Calculated properties

Crystal & System & Theory & Average volume per cation in the transition-state structure [Å3] & Calculated VBM–CBM gap (at the transition state) [eV] \\
\hline
Pca2₁ ZrO$_{2}$ with Lu on 6.25% and Ta on 6.25% of the cation sites & stress-free, one quasi-random Zr28Lu2Ta2O64 cell, uniform polarization reversal through the tetragonal structure & r2SCAN+rVV10 & 34.00 & 4.3 \\